DFT results

Compound; Symmetry; Theory; Remark; Energy of mixing from VSnS3Se and NbSnS3Se in the Ima2 structure [meV/atom]
NbVSn2S6Se2; Cm; HSE06; doubtful: it includes the strain energy of another functional's geometry; -56.96